First-principles data

Calculations on a (101) slab of orthorhombic CdBiSe2Br in No. 62 with r2SCAN+rVV10 yield a semilocal electron affinity of 4.18 eV and a semilocal ionisation energy of 6.10 eV.